Computed values

Task: estimate the B2GP-PLYP-D3(BJ)//ωB97X-D3(BJ) result for the gas-phase dissociative electron attachment e⁻ + AsCl2(NEtMe) → AsCl2 + NEtMe⁻ (remark: not checked against measurements).
Answer: thermodynamic threshold (T = 0 K) 2.02 eV

Task: estimate the ωB97M-V//ωB97X-D3(BJ) result for the gas-phase ion-pair formation e⁻ + MoCp2Cl2 → MoCp2Cl⁺ + Cl⁻ + e⁻ (remark: not checked against measurements; a ground state's spin is unsure).
Answer: thermodynamic threshold (T = 0 K) 5.53 eV

Task: estimate the CCSD(T)//ωB97X-D3(BJ) result for the gas-phase dissociative ionization e⁻ + AlF3(C2H4) → AlF2(C2H4)⁺ + F + 2 e⁻ (remark: not checked against measurements).
Answer: thermodynamic threshold (T = 0 K) 13.70 eV

Q: What does CCSD(T)//ωB97X-D3(BJ) give for the gas-phase ion-pair formation e⁻ + GaCl(OMe) → GaCl⁻ + OCH3⁺ (rearranged) + e⁻ (remark: not checked against measurements)?
A: The thermodynamic threshold (T = 0 K) is 8.46 eV.